Relaxed structures from a DFT study of these cases:
- bulk wurtzite ZnO; stress-free
- bulk rock-salt HfN; stress-free
- a shorted capacitor of wurtzite ZnO (0001) between Hf-ended HfN(111) electrodes; 8 cation planes thick, rock-salt HfN strained to fit the film, single domain

They can include metastable forms, forms that only their symmetry keeps from distorting, and reference structures, such as a clean host or a free molecule. Many lattices were held, and may come from another functional. Learned potentials proposed many of the starting structures, and made any amorphous part.

A periodic stack of film and electrode (4 Hf, 3 N, 8 O and 8 Zn atoms), relaxed in r2SCAN+rVV10 with its third lattice vector free:
23
Lattice="3.2273 0 0 -1.6136 2.7949 0 0.0981 -1.8682 32.5436" pbc="T T T"
O 0.034 -0.034 1.966
Zn 1.649 0.898 2.577
O 1.631 0.886 4.552
Zn 0.017 -0.047 5.177
O 0.002 -0.023 7.153
Zn 1.614 0.909 7.777
O 1.619 0.924 9.753
Zn 0.006 -0.007 10.376
O 0.015 -0.013 12.351
Zn 1.628 0.92 12.972
O 1.639 0.903 14.943
Zn 0.028 -0.027 15.671
Zn 1.718 -0.961 17.62
O 1.711 -0.921 19.672
Hf 0.104 0.011 20.791
N 1.722 0.945 21.995
Hf 1.714 -0.911 23.32
N 0.113 0.024 24.627
Hf 1.745 0.958 25.889
N 1.731 -0.9 27.246
Hf 0.11 0.035 28.52
O 1.737 0.965 29.468
Zn -1.475 0.899 32.506
